DFT results

Crystal, System, Theory, Remark, Result
gas-phase dissociative attachment (e + CHF=CH → H + C2HF⁻), parent molecule: 2-fluorovinyl radical, PBE0-D3(BJ)//ωB97X-D3(BJ), not checked against measurements, thermodynamic energy threshold E_thr at 0 K 2.34 eV
the reaction CH2CC* → CHCC* + H* on Si-terminated IrSi(011) (axes b < a < c), -, harmonic transition-state theory on optB88-vdW//rev-vdW-DF2, the same calculation in rev-vdW-DF2 missed its lab check on barriers, log10 k_f(200 °C) in s⁻¹ 1.7; log10 k_f(300 °C) in s⁻¹ 3.7; log10 k_f(400 °C) in s⁻¹ 5.1; log10 of the reverse reaction rate per site in s⁻¹ at unit coverages and 300 °C 7.6
silicon-I, "As diffusing interstitially, path: the lowest for long-range travel, charge -1", DFT-r2SCAN, a rival form or path lies close; it may have changed its form; this method missed its lab check, lowest migration barrier over all orientations under -2% biaxial strain in the (001) plane 0.238 eV
indium at the coincidence-lattice interface of copper (111) with the nitrogen-terminated (111) face of TiN, "solute coverage 1 atom per 0.66 nm², 4:3 coincidence cell, 30° rotation, TiN strained -2.4% and -2.4%", RPBE, "the same calculation in r2SCAN missed its lab check; an idealized interface, with no sites tried inside the TiN", "Rice-Wang ΔW_sep per solute, solute retained on the cleaved TiN surface (< 0 embrittling) -1.60 eV"
Br on Se's site in free-standing monolayer GaSe, -, DFT-HSE06, not checked against measurements, formation energy of the neutral defect relative to solid Br and solid Se 1.47 eV
scission of the In-N bond in [In(OH)3-NH2]⁻ (a model cluster for InN in alkaline media) by HF2⁻ in aqueous solution, "1 M etchant, 3 more waters treated explicitly, bond from the metal to the incoming group forms first", ωB97M-V/SMD//B3LYP-D4, "this method missed its lab check; continuum solvation is poor at so high a charge; the metal has fewer neighbors than in many solids, so may react far more easily than its film; the metal may hold too few waters; ωB97M-V's barriers on metals are below measured ones", "effective activation Gibbs energy at 25 °C (maximum rise above the lowest preceding minimum, reactants included) 29.5 kJ mol⁻¹; log₁₀(k_TST/s⁻¹) per bond (25 °C, [etchant] = 1 M) 7.6"
the gas-phase dissociation SnCl3(acac)⁻ → SnCl2(acac) + Cl⁻, acac: acetylacetonato, ωB97M-V//ωB97X-D3(BJ), not checked against measurements, ΔE of dissociation at 0 K 1.92 eV
4H-silicon carbide, "Pd_Si, hexagonal Si site, spin moment 0 μB in charge state +2 and 1 μB in charge state +1", DFT-HSE06, "such barriers missed their lab check, and real ones can be far lower", "classical barrier for hole capture at charge state +1 (configuration-coordinate diagram) 0.01 eV; Marcus hole-capture barrier, q = +1 0.00 eV"